Cr4Zr2Si5 [#72] by r2SCAN -> maximum sphere-projected spin moment 1.86 μB, energy of the lowest competing magnetic order relative to the lowest altermagnetic order -31 meV per magnetic atom